DFT results

| crystal | symmetry | system | method | remark | result |
|---|---|---|---|---|---|
| NaLi2BN2 | I4/mmm | - | DFT (r2SCAN) | - | ΔE_f -0.92 eV atom⁻¹ |
| BaBO3 | P1 | - | hybrid DFT (HSE06) | - | calculated lowest direct bandgap 5.799 eV |
| Ru₂AlNi intermetallic | Pmm2, No. 25 | - | DFT (PBEsol) | - | incompressibility 239 GPa |
| lanthanum scandium sulfide LaScS₂ | R3m, No. 160 | - | hybrid DFT (HSE06) | doubtful | mean Fermi speed 3.819 10⁵ m/s |
| magnesium gallium tin nitride MgGa₂SnN₄ | I4̄2m, No. 121 | - | hybrid DFT (HSE06) | - | conduction-band effective mass 0.18 m_e |
| GaAl₃P₂Sb₂ | R3m, No. 160 | +3.6% shear deformation between [112̄0] and [11̄00] | DFT (PBEsol) | - | ΔE vs. the undeformed cell 3.030 meV per atom; shear stress 1.219 GPa |
| platinum cobalt silicide PtCoSi | F4̄3m, No. 216 | in the PtPdSi lattice | DFT (LDA) | - | density of electronic states g(E) within roughly 0.2 eV on either side of the Fermi level 0.650 states/eV per atom; mean Fermi speed 4.632 10⁵ m/s; maximum site-projected spin moment 0.000 Bohr magnetons |
| AlInSbBi | Pmm2 | - | DFT (r2SCAN) | - | lattice constant a 4.551 Å; unit-cell parameter b 4.581 Å; c-axis lattice parameter 6.466 Å; calculated density 5.821 g/cm³; ⟨d_NN⟩ 2.755 Å; minimum first-shell distance around Al 2.710 Å |
| CsSiO₆I | P312, No. 149 | - | DFT (PBEsol) | - | ε_s 7.5 |
| NaLi₃B₂F₁₀ | C2/m, No. 12 | (001)-plane biaxial strain: +1% | DFT (r2SCAN) | - | cell volume per atom 10.8 Å³/atom |
| RbNaO | F-43m | - | SevenNet-0 (machine-learned potential) | doubtful: the cell is unstable against strain in DFT | stiffness matrix element C11 75.35 GPa; stiffness matrix element C12 10.02 GPa; stiffness matrix element C44 -26.41 GPa |
| potassium actinium scandium selenide K₂AcScSe₄ | P2/m, No. 10 | - | DFT (PBEsol) | without LO-TO splitting | highest-frequency Γ mode without LO–TO splitting 218 cm⁻¹ |
| LaAg₂Zn intermetallic | R3̄m, No. 166 | in the SrAg₂Zn lattice | LAK | - | density of electronic states g(E) within roughly 0.2 eV on either side of the Fermi level 0.820 states/eV per atom; mean Fermi speed 4.163 10⁵ m/s |
| titanium copper antimonide TiCu₅Sb | P4/mmm, No. 123 | - | DFT (r2SCAN) | - | cell volume per atom 14.9 Å³/atom |
| beryllium mercury sulfide Be₃HgS₄ | P4̄3m, No. 215 | - | hybrid DFT (HSE06) | - | calculated energy gap 3.32 eV |
| Ga₂SSe₂ | I4₁md, No. 109 | - | SevenNet-l3i5 (machine-learned potential) | - | stiffness matrix element C11 52.03 GPa; stiffness matrix element C12 14.81 GPa; stiffness matrix element C13 9.37 GPa; stiffness matrix element C33 40.62 GPa; stiffness matrix element C44 13.86 GPa; maximum zone-centre phonon frequency ω_max of the modelled cell 362.0 cm⁻¹ |